Simulation summary

Y13C62 (space group P-1) by DFT (PBEsol) => net moment 0.00 μB/atom
Ba2SrH4(CN2) (space group P4/mbm) by HSE06 hybrid DFT => theoretical least direct gap 3.20 eV, theoretical band gap with spin-orbit coupling 3.12 eV
(NH4)6Tl3Mg8RuF27 (space group P1, No. 1) by HSE06 hybrid DFT => energy of formation -1.97 eV/atom
NaTi6Ta4V3NS25 (space group P3, No. 143) by r2SCAN meta-GGA => energy of formation -1.32 eV/atom